Simulation summary

Formula	Symmetry	Method	V/N [Å3/atom]
N3 Ta1 Ti2	P6_3/mmc	r2SCAN	10
Au1 La1 Te1	Pnma	PBEsol	28
Ag1 As1 Ga2 P4 Si2	P2_1	r2SCAN	20
Ge1 Ru2	Pnma	r2SCAN	14
NdCrB4	Pbam	r2SCAN	11
Mo3 Ta1	Immm	r2SCAN	16
Cl4 Cu1 Li1	P2_1/c	r2SCAN+U+rVV10	20
Lu1 N2 Y1	R-3m	r2SCAN	14